* Mg2SiO4 (space group P-3m1, trigonal), uniaxial strain ε = +2% along [0001]: r²SCAN calculated band gap 5.49 eV [measured: unstrained Mg2SiO4 (forsterite, Pnma): band gap = 8.7 eV (300 K, normal-incidence specular reflectance)]
* ordered Ta0.25Nb0.75N (space group Imm2, orthorhombic): r²SCAN calculated band gap 0.00 eV
* antifluorite Li2Te, at a pressure of 0.5 GPa: GW (G₀W₀@PBE) calculated band gap 3.75 eV
* 4H-SiC (space group P6_3mc, hexagonal), +1.5% (0001) biaxial strain: AM05 calculated band gap 2.09 eV [measured: unstrained SiC (4H, P63mc): band gap = 3.3 eV (approximate)]
* ordered Hg0.5Cd0.5S0.5Te0.5 (space group R3m, rhombohedral), at a pressure of 0.5 GPa: SCAN calculated band gap 0.00 eV
* ordered GaP0.4As0.4Sb0.2 (space group Cm, monoclinic): GGA-PBEsol calculated band gap 0.49 eV
* ordered In0.5Al0.5P0.5As0.5 (space group R3m, rhombohedral): r²SCAN calculated band gap 1.31 eV
* GeSi2 (space group P-3m1, trigonal), +2.4% (0001) biaxial strain: PBE0 calculated band gap 1.75 eV
* barium indium silicide BaIn4Si3 (space group P4/mmm, tetragonal): revTPSS calculated band gap 0.00 eV
* YScSi2O7 (space group C2, monoclinic), +0.8% (100) biaxial strain: HSEsol calculated band gap 6.69 eV
* calcium cobalt oxide CaCo2O4 (space group Pnma, orthorhombic), uniaxial strain ε = +0.5% along [100]: LDA calculated band gap 0.20 eV
* Zr-Ta compound ZrTa2 (space group I4/mmm, tetragonal), uniaxial strain ε = -1.5% along [001]: rSCAN calculated band gap 0.00 eV
* ordered Mg0.5Zn0.5O (space group C2/c, monoclinic): LDA calculated band gap 2.42 eV [measured: Mg0.5Zn0.5O (alloy): band gap = 4.5 eV (film)]
* VMoN2 (space group P63/mmc), on the lattice of CrMoN2: AM05 calculated band gap 0.00 eV
* ordered Ge0.5Si2.5N4 (space group R-3m, rhombohedral), at a pressure of 6 GPa: r2SCAN+rVV10 calculated band gap 2.99 eV
* ordered W0.5Mo0.5Te2 (space group P-3m1, trigonal): HSE06@PBE calculated band gap 1.10 eV